Simulation summary

* an adlayer of CH on Rh(111), 1.01 nm² cell: r2SCAN+rVV10//rev-vdW-DF2 (remark: the slab's lower magnetic state isn't used) mean reaction energy per adsorbate for forming the adlayer from CH4(g) and H2(g), at 13.9 nm⁻² 1.24 eV, mean reaction energy per adsorbate for forming the adlayer from CH4(g) and H2(g), at 15.9 nm⁻² 1.40 eV
* Janus H-WSTe monolayer (S-W-Te, Te facing up) on a single WSe2 layer in AbA CaC registry, sites labeled bottom to top, uppercase for anions and lowercase for cations, strained to the same lattice parameter: DFT (LDA) (remark: not checked against measurements) total energy relative to the AbA BcB configuration 10.73 meV per unit cell, spacing of the atomic planes bounding the van der Waals gap 2.977 Å, electrostatic potential of the top vacuum region relative to the bottom one 1395.1 mV, rigid-layer shear mode frequency 15.6 cm^-1, ω_LBM (rigid layers) 26.6 cm^-1
* gas-phase protolysis Si(CH3)3(N(CH3)2) + HCOOH → Si(CH3)3(OCHO) + HN(CH3)2: ωB97X-D3(BJ) reacting Si-N bond length in reactant 1 1.74 Å, Mayer bond order of the reacting Si-N bond in the first reactant 1.07, q_Hirshfeld(Si) in the first reactant 0.41 e, length of the hydrogen–oxygen bond that reacts in the second reactant 0.97 Å, Mayer bond order in reactant 2 of the H–O bond involved in the reaction 0.95
* Si substituting for Al at the Σ5 (310)[001] symmetric tilt grain boundary in CsCl-type NiAl, 1.29 solute atoms per nm²: DFT (PBEsol) (remark: not checked against measurements) E_seg (best site, relative to the matching site in bulk NiAl, negative if bound) -0.23 eV
* WF6 precursor or reactant on a fluorinated hexagonal wurtzite ZnO(10-10) surface with 11.9 fluorine atoms per nm², non-dissociative adsorption, θ = 0.75 nm⁻²: rev-vdW-DF2//r2SCAN+rVV10 (remark: not checked against measurements; the surface is metastable, as it has a lower form; at best metastable, as a reacted form is lower in r2SCAN+rVV10; a bond of the surface opens) adsorbate binding energy E_b (more negative = stronger binding) -0.08 eV
* fully oxygen-covered TiN(111), with the O adatoms extending the N sublattice and a third of them carrying H, reacted NH2 (turned into NH3 (with H from the slab, with no bond to the surface)), surface coverage 1.08 nm⁻²: r2SCAN on r2SCAN+rVV10 geometries (remark: an idealized termination; other products may be lower) work function of the adsorbate-covered surface 3.24 eV
* elementary step Ta(NH)F* → TaNF* + H* on the N-terminated (10-11) surface of ε-phase TaN: optB88-vdW//rev-vdW-DF2 (remark: the same calculation in rev-vdW-DF2 missed its lab check) barrier height from the adsorbed reactant to the transition state 0.80 eV
* orthorhombic RbC8 (Fddd, #70), r2SCAN-optimized geometry with lattice parameters a < b < c: hybrid DFT (HSE06) Fermi velocity averaged over the Fermi surface 8.04 ×10⁵ m/s
* AlMe2Cl adsorbed on diamond(100)-(2×1), with one H on each dimer atom, non-dissociative adsorption, θ = 0.99 nm⁻²: r2SCAN+rVV10 (remark: not checked against measurements) adsorption energy with respect to 1/2 (AlMe2Cl)2(g) 0.26 eV
* gas-phase reaction CH3C(O)OH + cyclo[CH2SiH2CH2SiH2] → CH3SiH2CH2SiH2OC(CH3)O, second reactant: a molecular model of a carbosilane ring of two Si; surface modeled: a low-k organosilicate: ωB97X-D3(BJ) ΔS_rxn at 298 K and 1 bar -149.1 J/(mol K), ZPE contribution to the enthalpy of reaction 6.1 kJ/mol
* freestanding (111)-oriented ZrO2 thin film 5 cation layers thick, cut from the ferroelectric orthorhombic Pca2_1 phase, polarized along c, with F⁻ and H⁺ adsorbed on the positive and negative surfaces respectively, each at a coverage of 1 per 46 Å²: r2SCAN+rVV10 (remark: not checked against measurements; sensitive to the arrangement of H; the k-mesh can miss a band edge) EA (bulk band edge, positive polar face) 3.20 eV, depth of the bulk conduction band minimum below the vacuum level of the negative polar face 2.07 eV
* Nb (Im-3m), free-standing 1.09 nm diameter [110] nanowire, 24 atoms per repeat, 300 K, current along the wire: PBEsol + non-self-consistent spin-orbit coupling on rescaled r2SCAN geometries (remark: not checked against measurements; functionals differ widely on its moments; the k-mesh may miscount a channel) ballistic Landauer conductance 9.98 G₀, ballistic conductance normalised to cross-sectional area 0.845 ×10¹⁵ S/m², (G_bal/A)/(G_bal/A)_bulk 0.442, bulk-normalized conductivity (CRTA, same τ as bulk) 0.265